m-ZrO2, defect pair of an interstitial H atom and a F substitutional on O, charge +1, spin 1/2, on the O site with 3 Zr at a mean 2.09 Å, about C1 symmetry, nucleus: Zr with 7 O at 2.08 to 2.25 Å, 3.25 Å from the atom with the most spin / PBEsol on HSE06 geometries (remark: not checked against measurements; this charge is never the stable one) / quadrupolar coupling constant of ⁹¹Zr -15.0 MHz
HfZrO4 (Pc), Cu on Hf's site, polar orthorhombic phase, Hf and Zr in alternate (001) planes, charge +2, spin 3/2, about C1 symmetry, nucleus: Zr with 7 O at 2.02 to 2.27 Å, 4.8 Å from the atom with the most spin / PBEsol on HSE06 geometries (remark: not checked against measurements; a lower, rearranged state exists) / quadrupolar coupling constant of ⁹¹Zr -37.0 MHz
ZrSiO4 (I41/amd), vacancy of Zr, charge -3, spin 1/2, about Cs symmetry, nucleus: Zr with 8 O at 2.13 to 2.28 Å, 4.59 Å from the atom with the most spin / DD-PBE0 on HSE06 geometries (remark: this charge is never the stable one; the state is in doubt) / quadrupolar coupling constant of ⁹¹Zr -21.3 MHz / Voronoi atomic spin population ρ -0.001 electrons